| Compound | Symmetry | System | Theory | Remark | Result | expt. |
|---|---|---|---|---|---|---|
| Pd₂Sn₃ | P6₃/mmc, #194 | - | mBEEF | - | N(E) within ~0.4 eV of E_F 0.323 states/eV per atom | - |
| Fe3Pt2 | - | (001) film, about 9 Å thick ({100} on the underlying cubic axes), with Mn for the outermost Fe | PBEsol+DMFT | - | largest screened d-shell local moment in the paramagnetic phase 3.911 μ_B; largest instantaneous d-shell magnetic moment 3.999 μ_B | - |
| SnS₂ | I4̄2d, #122 | (110)-oriented surface, 8.1 Å film | HSE06 hybrid DFT | - | E_vac − E_VBM 7.33 eV | SnS2 (P-3m1): ionisation energy 6.44 eV (single crystal, 300 K, slight surface contamination, possible band bending, XPS) |
| AgCu4F8 | C2/m | neutral F vacancy (site 1 of 3), 26-atom cell, from the pure elements | HSE06 hybrid DFT | doubtful: it includes the strain energy of another functional's geometry | formation enthalpy 2.84 eV | - |
| Y₂ZnIn | Fm3̄m, #225 | (110)-oriented surface, 7.7 Å film | DFT-LDA | - | electron work function 3.92 eV | - |
| L12 Fe₃Ga | - | Ir substituting for Ga, 1 in 8 | r2SCAN meta-GGA | - | lattice parameter a 3.653 Å; mean dopant-site bond length (CN = 12) 2.614 Å; ΔV/V (per-atom volumes) 1.136 % | - |
| CrRh₅ | Cmmm, #65 | (010)-oriented surface, 11.2 Å film | PBEsol+DMFT | - | calculated E_gap 0.00 eV | - |
| WNi2 | P6/mmm | (10-10) surface, 10.5 Å film | MACE-MPA-0 (machine-learned potential) | - | E_surf 2.77 J/m² | - |
| In₃P₂Sb | Cm, #8 | Sn substituting for In (site 1 of 6), 1 in 18 | MS0 | doubtful: it includes the strain energy of another functional's geometry | energy of substitution 0.91 eV | - |
| Pt₄GaSn | P4/mmm, #123 | - | MACE-MPA-0 (machine-learned potential) | - | enthalpy of formation -0.44 eV/atom | - |
| In₅AlAs₆ | C2, #5 | neutral vacant In site (site 1 of 5), 36-atom cell, from the pure elements | DFT-LDA | doubtful: it includes the strain energy of another functional's geometry | formation enthalpy 3.60 eV | - |
| MnGaGe | P4/nmm, #129 | Re substituting for Mn, 1 in 8 | HSE06 hybrid DFT | - | N(E) within ~0.4 eV of E_F 0.299 states/eV per atom; spin polarisation of the electronic states near the Fermi level -20.13 %; total spin magnetic moment of the cell 24.07 μ_B; maximum local spin moment 3.706 μ_B | - |
| HgZn3STe3 | P3m1 | - | SevenNet-0 (machine-learned potential) | without LO-TO splitting | maximum zone-center phonon frequency (no LO-TO splitting) 265 cm⁻¹ | - |
| CaLaInSn | F-43m | neutral Ca-on-Sn antisite, 32-atom cell | r2SCAN meta-GGA | - | N(E) within ~0.4 eV of E_F 0.616 states/eV per atom | - |
| NaLiMnBr₄ | I4̄, #82 | - | DFT (PBEsol) | - | calculated E_gap 2.45 eV | - |
| HfW2TiO8 | Imm2 | (010) surface, 10.2 Å film | r2SCAN meta-GGA | - | mean nearest-neighbour distance 1.921 Å; film thickness measured between the outermost atomic centers 9.362 Å; shortest interatomic distance d_min 1.789 Å | - |
| TaMn | - | (110) film, about 13 Å thick, with Ru for the outermost Mn | WC | - | N(E) within ~0.2 eV of E_F 0.550 states/eV per atom | - |
| YAsS | Pnma, #62 | (010)-oriented surface, 3.8 Å film | SCAN+rVV10 | - | electron affinity (EA) 4.84 eV | - |
| Zr4BN2 | P21/m | - | r2SCAN meta-GGA | - | lattice parameter a 3.324 Å; length of lattice vector b 11.19 Å; lattice parameter c 5.621 Å | - |
| K₂MgH₄ | I4/mmm, #139 | (001)-oriented surface, 20.1 Å film | PBEsol+D3(BJ) | - | E_surf 0.34 J/m² | - |
| Rh₃CoNi₃Al₇ | P1, #1 | neutral Ni on the Al site (site 4 of 7), 28-atom cell, from the pure elements | MACE-MPA-0 (machine-learned potential) | - | formation enthalpy 1.48 eV | - |
| SnSb₂Te₄ | R3̄m, #166 | Ru substituting for Sn, 1 in 4 | TASK | - | calculated max. energy gap near E_F 0.414 eV; calculated E_LUMO − E_HOMO 0.414 eV | - |
| alpha-MoB₂ | - | Nb substituting for Mo, 5.56% Nb | BEEF-vdW | - | N(E) within ~0.4 eV of E_F 0.493 states/eV per atom | - |
| CrRu₃ | P6̄m2, #187 | - | r2SCAN+rVV10 | - | average volume per atom 13.0 Å^3/atom | - |